Simulation summary

Fe6Pd5Pt [Immm] | r2SCAN (remark: metallic, and in good metals electrons carry most of the heat) | Pugh's ratio B/G 2.44 | longitudinal sound velocity 5.17 km/s | transverse wave speed cT 2.66 km/s | average sound velocity 2.98 km/s | Debye temperature 371 K | minimum lattice thermal conductivity 1.0 W/m-K
CoZrSi [P4/nmm, #129] | r2SCAN (remark: metallic, and in good metals electrons carry most of the heat) | Pugh's ratio B/G 1.42 | longitudinal sound velocity 6.62 km/s | transverse wave speed cT 3.99 km/s | average sound velocity 4.42 km/s | Debye temperature 534 K | minimum lattice thermal conductivity 1.3 W/m-K